Calculated properties

orthorhombic ordered Hf0.5Zr0.5Al3 (Cmcm, No. 63) | AM05 | energy of mixing from ZrAl3 and HfAl3 in the I4/mmm structure: 0.295 meV/atom